Simulation summary

polar orthorhombic (Pca21) ZrO2 with Al on 12.5% of the cation sites and Ta on 12.5% of the cation sites (stress-free, one quasi-random Zr24Al4Ta4O64 cell, single domain, axis 1 the long one and 3 along the polarization as counted from fluorite) was studied in DFT (r2SCAN) (remark: not checked against measurements), where its piezoelectric constant e33 equals -2.15 C/m², its piezoelectric constant e31 equals -4.00 C/m², its piezoelectric constant e32 equals -2.41 C/m², its piezoelectric constant e15 equals -0.65 C/m² and its piezoelectric constant e24 equals 0.68 C/m².

Ni substituting for Al at the (111) coherent twin boundary in Al in Fm-3m was studied in r2SCAN (VASP), where its relaxation volume (far from the fault) equals -8.7 Å³.

Within HSE06 on r2SCAN geometries, an O atom (bonded to 4 In at 2.10 to 2.37 Å) in a-In-Zn-O (cation ratio In:Zn = 5:1) (pristine structure from quench run 2) (remark: such values missed their lab check; a learned potential made the glass) is found to have a quadrupole coupling C_Q of ¹⁷O of 2.92 MHz.

the dissociation step *CCHCHC(C)C → *CCHCHCC + *C on the (211) facet of Ir was studied in harmonic transition-state theory on r2SCAN+rVV10//rev-vdW-DF2 (remark: the same calculation in rev-vdW-DF2 missed its lab check on barriers), where its log10 of the forward rate constant in s⁻¹ (200 °C) equals -2.4, its log10 of the forward rate constant in s⁻¹ (300 °C) equals 0.5, its log10 of the forward rate constant in s⁻¹ (400 °C) equals 2.4 and its log10 of the backward rate constant in s⁻¹ (300 °C, per site at unit coverages) equals -2.3.

Within optB88-vdW//rev-vdW-DF2, the loss of one F atom from adsorbed RhF2 to the Rh(111) surface, leaving RhF* and F* (remark: this method puts whole depositions too far uphill) is found to have a reaction energy (each species adsorbed separately) of 0.28 eV.

Nb_5 cluster on monolayer MoS2 (without surface reaction) was studied in DFT-PBEsol (remark: the same calculation in r2SCAN+rVV10 missed its lab check; rests on an intact structure that is metastable against reacting with the surface), where its energy of the heaped or upright form less the flat-lying form equals -1.06 eV.

Within HSE06 on r2SCAN+rVV10 geometries, wurtzite AlN co-doped with Mg (16.7% of cation sites) and Ta (8.33% of cation sites) ((0001) growth plane, -2% biaxial strain, disorder represented by a single quasi-random Al36Mg8Ta4N48 supercell) (remark: this method missed its lab check) is found to have a calculated band gap (counting any defect levels) of 2.95 eV.

An N atom (bonded to H and 2 C, and to Si of the surface) of intact adsorbed HNEtMe on pristine p(2×2)-reconstructed Si(100) with buckled dimers (adsorbed at an areal density of 0.85/nm²) was studied in r2SCAN+rVV10, where its bond length N-H equals 1.03 Å, its shortest bond length N-C equals 1.49 Å, its longest bond length N-C equals 1.50 Å, its bond length N-Si (to the surface) equals 1.94 Å and its height above the adsorbate-free surface's top heavy atom equals 1.4 Å.

Within ωB97X-D3(BJ), gaseous WCl5(NHMe2) (name: pentachloro(dimethylamine)tungsten) is found to have a Hirshfeld charge on the W atom of 0.48 e, a least positive Hirshfeld charge on one Cl atom of -0.19 e, a most positive Hirshfeld charge on one Cl atom of -0.09 e, a Hirshfeld charge on the dimethylamine ligand of 0.24 e, a Hirshfeld spin population on the W atom of 0.76 and a lowest Hirshfeld spin population on one Cl atom of -0.01.

Interstitial oxygen in IrAl in Pm-3m was studied in r2SCAN + defect scattering theory (remark: not checked against measurements; spin-orbit coupling would change it), where its residual resistivity in the dilute limit equals 33.9 μΩ cm per at.%.

Within r2SCAN+rVV10, Au on W's site in 2H-WS2 in P63/mmc is found to have a Bader charge of the Au atom (defect charge +1) of 0.29 e, a Bader charge of the Au atom (defect charge 0) of 0.30 e and a Bader charge of the Au atom (defect charge -1) of 0.15 e.

O-precovered Ru(0001) (5.9 O per nm²) with adsorbed RuO4 (periodic surface cell of 1.02 square nanometres) was studied in rev-vdW-DF2 (remark: this method missed its lab check on clean surfaces; a bond is so stretched that an adsorbate may be little more than its pieces; an adsorbed state may be short-lived; a ligand has nearly left the adsorbed molecule), where its adsorption energy (negative if bound) equals -3.45 eV.

Within DFT (r2SCAN), an O atom (neighbours Zn at 1.96 Å (which has 4 O), Zn at 1.99 Å (5 O), In at 2.08 Å (4 O), Zn at 2.16 Å (4 O); 3.14 Å from the defect) at an O vacancy holding one H (charge +1; as H on metal; the missing O was bonded to 2 In and 1 Ga; nearest metals Ga at 1.5 Å, In at 2.2 Å, In at 2.7 Å, Ga at 3.5 Å and Ga at 3.6 Å) in amorphous InGaZnO4 (cooled at 270 K/ps) (remark: not checked against measurements; a learned potential made the glass; without the cell's charged background, about 0.2 eV higher per unit of positive charge; with the core hole its sign may differ) is found to have an initial-state O 1s binding-energy shift (relative to its element's mean in the defect-free film) of -0.09 eV and an initial-state O 1s binding-energy shift (relative to the same atom without the defect) of 0.70 eV.

Within r2SCAN+rVV10, polar orthorhombic (Pca21) ZrO2 with Ca on 3.12% of the cation sites and compensating vacancies on 1.56% of the O sites (stress-free, one quasi-random Zr31CaO63 cell) is found to have a volume per cation site of 34.07 Å³ and a mean polar displacement of the anions from their fluorite sites of 0.275 Å.

Within PBE0-D3(BJ)/SMD//B3LYP-D4, the Si(OSiH3)3-CH3 + H2O reaction (aqueous, NH3-assisted, Si-C cleavage, low-k OSG cluster model) (3 extra explicit H2O, [etchant] = 1 M, associative pathway) (remark: this method missed its lab check) is found to have a Gibbs energy barrier at 25 °C (largest rise from the reactants or any minimum reached first) of 166.7 kJ/mol and a log10 of the Eyring rate per bond in s⁻¹ (25 °C, 1 mol/L of etchant) of -16.4.

Within DFT (r2SCAN), P21/c HfO2 with 6.25% of the cations replaced by Mg and 12.5% by Ta (fully relaxed, single Hf26Ta4Mg2O64 SQS) (remark: not checked against measurements) is found to have a mean optical permittivity of 4.59.

Within RPBE//rev-vdW-DF2, the SiH4/Mo(111) adsorption system (remark: the same calculation in rev-vdW-DF2 missed its lab check; some starts fell apart, so it may be short-lived) is found to have an adsorption energy (negative if bound) of -0.84 eV.

Within PBE0-D3(BJ), gaseous Ni(CO)3(PH3) is found to have a dipole moment of 2.86 D, a HOMO energy of -7.00 eV, a calculated HOMO-LUMO gap of 5.89 eV, a zero-point energy of 135.5 kJ/mol, a standard entropy at 298 K of 424 J/(mol K) and a harmonic wavenumber of the strongest infrared band of 2118 cm-1.

the gas-phase reaction SnCl2(NH2)2 → SnCl2(NH2) + NH2 was studied in PBE0-D3(BJ) (remark: not checked against measurements), where its bond dissociation enthalpy at 298 K equals 285.9 kJ/mol and its reaction entropy at 298 K and 1 bar equals 161 J/(mol K).

Ta on Al's site in AlSb in F-43m was studied in DD-RSH-CAM (remark: spin-orbit coupling matters here, and is left out; less sure for a partly filled d or f shell; a charge may not be stable), where its transition level above valence band (0/-1) equals 1.53 eV, its transition level below conduction band (0/-1) equals 0.26 eV, its transition level above valence band (-1/-2) equals 1.71 eV and its transition level below conduction band (-1/-2) equals 0.08 eV.

Within transition-state theory on rev-vdW-DF2//r2SCAN+rVV10 (no better than guessing on published processes), the initial uptake of HfCl4 after the inhibitor thiophene (100 Pa; a layer with a one-molecule gap in each cell wherever it stays) on pristine W(110) compared with an amorphous Si3N4 surface carrying 4.3 NH2 and 4.3 NH groups per nm² (10 Pa precursor partial pressure) (remark: this method missed its lab check on sticking probabilities; first steps on ideal surfaces, not a film's selectivity; one patch of a glass that a learned potential made; the limits are for a further step that takes 1 s or no time; the slab has a lower form; this approach missed its lab check on selectivity; uptake on Si3N4 may be too high; uptake on W(110) may be too high) is found to have a lower limit of log10 of the uptake rate on W(110) over that on Si3N4 (350 °C) of -3.5 and a upper limit of log10 of the uptake rate on W(110) over that on Si3N4 (350 °C) of 0.0.

the reactant complex of the gas-phase abstraction Ni(acac)2 + CH3 → Ni(CH3C(O)CHC(CH2)O)(acac) + CH4 (quartet; acac: acetylacetonate) was studied in ωB97X-D3(BJ) (remark: a ground state's spin is unsure), where its entropy at 298 K and 1 bar relative to the separated reactants equals -111.7 J/(mol K).

monoclinic P21/c HfO2 with 3.12% cation-site Mg doping and 1.56% of O sites vacant for charge compensation (fully relaxed, single Hf31MgO63 SQS) was studied in DFT (LDA) (remark: not checked against measurements), where its energy relative to the polar Pca21 phase equals -49.5 meV per formula unit.

Within DFT (LDA), Y-doped zinc-blende Al0.75Sc0.25N (16.7% of cations replaced) (fully relaxed, single Al28Sc12Y8N48 SQS) (remark: not checked against measurements) is found to have an energy relative to the wurtzite phase of 123.8 meV per formula unit.